First-principles data

* Ca$_3$CdZn$_2$N$_2$As$_2$ [#6]: r²SCAN average bond length from Ca to its 2 closest atoms 2.447 Å, average bond length from Cd to its 2 closest atoms 2.466 Å
* Ba$_3$CaCo$_2$Na$_2$N$_2$ [#69]: r²SCAN average bond length from Ca to its 2 closest atoms 2.783 Å